Formula & Space group & Method & Remark & Energy of mixing from TcPdO4 and TcPtO4 in the P21/c structure [meV/atom] \\
\hline
Tc2PdPtO8 & P-1 & vdW-DF3-opt1 & doubtful: it includes the strain energy of another functional's geometry & -2.399 \\